Computed values

Compound & Space group & Case & Functional & Remark & Result \\
\hline
ilmenite NiTiO3 & R-3 & La substituting for Ti, 1 in 8 & PBEsol+U & not the ground state & total magnetic moment per cell 15 μ_B; largest atomic spin magnetic moment 1.788 μ_B \\
BaCoS2O8 & R-3 & neutral Co vacancy, 48-atom cell & r²SCAN+rVV10 & - & total magnetic moment per cell 11 μ_B; largest atomic spin magnetic moment 2.974 μ_B \\
Ag$_{2}$Ga$_{2}$STe$_{3}$ & C2, No. 5 & phosphorus incorporated on the tellurium sublattice (P$_{Te}$) (site 1 of 2), 1 in every 12 substituted & LDA & doubtful: the moment doesn't fit the electron count, so bands are partly filled on this k-mesh & total magnetic moment per cell 0.839 μ_B; largest atomic spin magnetic moment 0.335 μ_B \\
MoTe$_{2}$ & - & aluminum incorporated on the molybdenum sublattice (Al$_{Mo}$) in a sheet, 25% Al doping & r2SCAN & doubtful: the moment doesn't fit the electron count, so bands are partly filled on this k-mesh & total magnetic moment per cell 2.75 μ_B; largest atomic spin magnetic moment 0.735 μ_B \\
NaRaIrH$_{6}$ & F-43m, No. 216 & neutral iridium on the sodium site (Ir$_{Na}$), 36-site supercell & TASK & - & total magnetic moment per cell 1.997 μ_B; largest atomic spin magnetic moment 1.879 μ_B \\
InAsO$_{4}$ & Cmcm, No. 63 & neutral missing indium atom (v$_{In}$), 36-site supercell & PBEsol & - & total magnetic moment per cell 1.01 μ_B; largest atomic spin magnetic moment 0.510 μ_B \\
Zn$_{2}$SiO$_{4}$-V & - & bismuth incorporated on the silicon sublattice (Bi$_{Si}$), 1 in every 4 substituted & PBEsol & doubtful & total magnetic moment per cell 0.108 μ_B; largest atomic spin magnetic moment 0.026 μ_B \\
delafossite AgInO2 & R-3m & Te substituting for Ag, 14.3% Te & r2SCAN & - & total magnetic moment per cell 1 μ_B; largest atomic spin magnetic moment 0.171 μ_B \\
K$_{2}$SrSnBr$_{6}$ & R3, No. 146 & neutral missing bromine atom (v$_{Br}$) (site 2 of 2), 30-site supercell & PBEsol+D3(BJ) & - & total magnetic moment per cell 1 μ_B; largest atomic spin magnetic moment 0.714 μ_B \\
Zn$_{3}$SeTe$_{2}$ & Pmm2, No. 25 & bismuth incorporated on the tellurium sublattice (Bi$_{Te}$) (site 2 of 3), 1 in every 8 substituted & r2SCAN & doubtful & total magnetic moment per cell 0.333 μ_B; largest atomic spin magnetic moment 0.078 μ_B \\
Sc3InAl3N7 & Cm & Pb substituting for Sc (site 3 of 3), 1 in 9 & HSE06 & - & total magnetic moment per cell 1 μ_B; largest atomic spin magnetic moment 0.200 μ_B \\
ZnS & P3m1, No. 156 & iridium incorporated on the zinc sublattice (Ir$_{Zn}$) (site 5 of 8), 1 in every 24 substituted & optPBE-vdW & - & total magnetic moment per cell 2.999 μ_B \\
Fr$_{2}$AgSbCl$_{6}$ & Fm-3m, No. 225 & neutral hydrogen interstitial defect (H$_{i}$), 30-site supercell & r2SCAN & - & total magnetic moment per cell 1 μ_B \\
FePO4 & P-1 & neutral O vacancy (site 3 of 4), 36-atom cell & HLE16 & - & total magnetic moment per cell 0.002 μ_B; largest atomic spin magnetic moment 4.025 μ_B \\
In5Ga3Se4S4 & P1 & Br substituting for Se (site 2 of 4), 1 in 8 & LDA & doubtful & total magnetic moment per cell 0.323 μ_B; largest atomic spin magnetic moment 0.067 μ_B \\
In$_{2}$GaN$_{3}$ & C222$_{1}$, No. 20 & neutral missing gallium atom (v$_{Ga}$), 24-site supercell & r²SCAN+D3(BJ) & - & total magnetic moment per cell 3 μ_B; largest atomic spin magnetic moment 0.585 μ_B \\
Ba$_{2}$LaFeO$_{6}$ & Fm-3m, No. 225 & neutral native oxygen interstitial (O$_{i}$), 30-site supercell & PBEsol & not the ground state & total magnetic moment per cell 9 μ_B; largest atomic spin magnetic moment 2.297 μ_B \\
Sr$_{3}$V$_{2}$O$_{8}$ & R-3m, No. 166 & zinc incorporated on the vanadium sublattice (Zn$_{V}$), 1 in every 4 substituted & PBEsol & - & total magnetic moment per cell 3 μ_B; largest atomic spin magnetic moment 0.633 μ_B \\
Cs$_{4}$HCl$_{2}$Br & P2/m, No. 10 & neutral missing chlorine atom (v$_{Cl}$) (site 2 of 2), 32-site supercell & LDA & - & total magnetic moment per cell 1 μ_B; largest atomic spin magnetic moment 0.237 μ_B \\
orthorhombic BaSi$_{2}$ & - & titanium incorporated on the barium sublattice (Ti$_{Ba}$) (9-fold site), 1 in every 8 substituted & PBEsol & - & total magnetic moment per cell 1.998 μ_B; largest atomic spin magnetic moment 1.099 μ_B \\
MnCr$_{2}$SnO$_{6}$ & R3, No. 146 & bismuth incorporated on the manganese sublattice (Bi$_{Mn}$), 1 in every 4 substituted & r2SCAN & - & total magnetic moment per cell 10 μ_B; largest atomic spin magnetic moment 4.285 μ_B \\
VIn$_{7}$Se$_{8}$ & Cm, No. 8 & long dopant–dopant distance & LDA & - & total magnetic moment per cell 4 μ_B; largest atomic spin magnetic moment 1.787 μ_B \\
perovskite NaUO$_{3}$ & - & chlorine incorporated on the oxygen sublattice (Cl$_{O}$) (4-fold site), 1 in every 24 substituted & PBEsol+U & - & total magnetic moment per cell 9 μ_B; largest atomic spin magnetic moment 1.206 μ_B \\
RbH$_{4}$VO$_{2}$F$_{4}$ & C2/c, No. 15 & neutral missing hydrogen atom (Va$_{H}$) (site 2 of 2), 24-site supercell & PBEsol & - & total magnetic moment per cell 3 μ_B; largest atomic spin magnetic moment 1.335 μ_B \\